Simulation summary

LDA on rescaled PBEsol geometries gives a kink in a ledge lying along [011] on the (100) surface plane of rhodium (space group Fm-3m) (using the kinked (29 -5 3) surface without reconstruction, kink separation 10.7 Å, terraces of width 9.7 Å) (remark: the same calculation in r2SCAN+rVV10 missed its lab check; not converged with the slab's thickness or the k-mesh) a kink formation energy of 247 meV, a mean distance between thermal kinks (estimated at 25 °C for independent kinks) of 2000 nm, a mean distance between thermal kinks (estimated at 200 °C for independent kinks) of 57 nm and a mean distance between thermal kinks (estimated at 400 °C for independent kinks) of 9.6 nm.

DFT (PBEsol) predicts that a kink in the A step (close-packed, with a square microfacet) on the (111) surface of Pt (space group Fm-3m) (unreconstructed, from the vicinal (9 7 13) surface with kinks 6.9 Å apart and terraces 9.3 Å wide) (remark: the same calculation in r2SCAN+rVV10 missed its lab check) has a kink formation energy of 208 meV, a mean distance between thermal kinks (estimated at 25 °C for independent kinks) of 460 nm, a mean distance between thermal kinks (estimated at 200 °C for independent kinks) of 23 nm and a mean distance between thermal kinks (estimated at 400 °C for independent kinks) of 5.3 nm.

LDA on rescaled PBEsol geometries gives a step-edge kink (close-packed B step with triangular microfacets) on the (111) facet of cobalt (space group Fm-3m) (using the kinked (9 11 5) surface without reconstruction, kink separation 6.1 Å, terraces of width 7.1 Å) (remark: the same calculation in r2SCAN+rVV10 missed its lab check) a kink formation energy of 283 meV, a mean distance between thermal kinks (estimated at 25 °C for independent kinks) of 7600 nm, a mean distance between thermal kinks (estimated at 200 °C for independent kinks) of 130 nm and a mean distance between thermal kinks (estimated at 400 °C for independent kinks) of 16 nm.